We ran rev-vdW-DF2 on r2SCAN+rVV10 geometries on the reaction Ti-O + HF → Ti-F + H-O of one molecule with one Ti-O bond in amorphous SrTiO3 (at one 1.84 Å bond picked for a low product, with the attacked Ti bonded to 5 O, and the leaving O to 1 Ti and 4 Sr at angles of 89°, 95°, 105° and 159° to the bond) (remark: the same calculation in r2SCAN+rVV10 missed its lab check on reaction energies; a learned potential made the glass; other bonds change too; the search is unsure in glasses with a metal; the molecule falls apart with no barrier; the attacked bond doesn't fully break) and found that its energy change on reaction, starting from the free gas and the gas-free glass (negative when favoured) is -1.92 eV.

We ran optB88-vdW//rev-vdW-DF2 on Br transfer from adsorbed SiH<sub>2</sub>Br<sub>2</sub> to the Si/Ti-terminated C54-TiSi<sub>2</sub>(131) surface (unit cell with a < b < c) to give SiH<sub>2</sub>Br* and Br* (remark: not checked against measurements; an adsorbate has partly split) and found that its Δ<sub>r</sub>E for separately adsorbed species is -1.07 eV.